According to r2SCAN meta-GGA, cubic Hf3TiC4 (space group Pm-3m) has a V/N of 12 A^3/atom.
According to r2SCAN meta-GGA, cubic KCo4Sb12 (space group Im-3) has a root-mean-square band velocity at E_F of 3.26 10⁵ m/s, an intraband plasma frequency for a-axis polarisation of 1.62 eV, a plasma frequency for light polarized along b of 1.62 eV and a c-axis plasma frequency of 1.62 eV.
According to r2SCAN+rVV10, orthorhombic CdAlBiTe (space group Pca2_1) has a net magnetization of 0.0 μB/atom.
According to r2SCAN+rVV10, shcherbinaite (V2O5) has a largest eigenvalue of κ_lat (r2SCAN, phonon BTE, T = 300 K) of 10.85 W/m-K.
According to HSE06 hybrid DFT, monoclinic SrLaNiRuO6 (space group Pc) has a theoretical min. direct gap of 2.67 eV.
According to r2SCANh, rhombohedral KSbO3 (space group R-3) has an E_form of -1.8 eV atom⁻¹.
At the r2SCAN meta-GGA level, K3NaRu2O8 (space group C2/c) shows a volumetric mass density of 3.38 g cm⁻³, a signed distance to the hull of all other phases (positive above) of 21 meV per atom and an E_coh of 4.26 eV atom⁻¹.
According to HSE06 hybrid DFT, monoclinic Ag2ZnSiO4 (space group Pc) (temperature: 300) has a κ_L along c at 300 K (HSE06, phonon BTE) of 1.04 W/m-K.
According to AMSET, without screening, in r2SCAN with spin-orbit coupling, tetragonal Bi2OSe2 (space group P4/nmm) (temperature: 600, carriers: electrons, doping: 19) has an AMSET electron drift mobility at T = 600 K of 78 cm2/V·s, a Seebeck coefficient calculated with AMSET at 600 K and an electron concentration of 10¹⁹ cm⁻³ of -272 μV K⁻¹ and a maximum n-type power factor at 600 K (AMSET) of 16.3 μW/(cm K²).
At the HSE06 hybrid DFT level, rhombohedral BaSr2(PO4)2 (space group R-3m) shows a theoretical min. direct gap of 7.50 eV, a volumetric mass density of 4.78 g cm⁻³ and a signed distance to the hull of all other phases (positive above) of 13 meV per atom.
According to derived from AMSET without the carriers' screening of phonons (r2SCAN's bands fitted to HSE06's, with spin-orbit coupling), and from the phonons' Boltzmann equation (r2SCAN), rhombohedral ZnInPSe (space group R3m) has a peak p-type ZT at 600 K with the lattice thermal conductivity scaled from 300 K of 0.127.
According to r2SCAN meta-GGA, monoclinic PuFeAl (space group C2/m) has a shear modulus of elasticity of 46 GPa and an elastic modulus of 116 GPa.
At the r2SCAN meta-GGA level, monoclinic ScTiN2 (space group C2/m) shows a shear modulus of elasticity of 190 GPa and an elastic modulus of 456 GPa.
According to r2SCAN meta-GGA, the (100) surface of antiperovskite Ti3TlC has a specific surface energy of 1.9 J m⁻².
At the r2SCAN with the gap of HSE06, with independent particles level, GdInO3 (space group P63cm) shows a film extinction coefficient at 193 nm of 0.45 and a film RI at 193 nm of 2.27.
At the HSE06 hybrid DFT level, tetragonal Ag2BeSiS4 (space group I-4) shows a double refraction at 248 nm calculated from HSE06 hybrid-functional bands of 0.207 and an index of refraction at λ = 248 nm (HSE06) of 3.15.